Crystal	Symmetry	Method	Re ε_r at 633 nm wavelength	Imaginary permittivity ε″ at 633 nm
CaCu5P2	#71	r2SCAN meta-GGA	2.8	6.3
Ti5Nb2Mo2	#12	r2SCAN meta-GGA	-3.6	23
Ca2LaPd4Ga2	#12	r2SCAN meta-GGA	-6.1	9.0
Ca5Ge2Si	#140	r2SCAN meta-GGA	15	10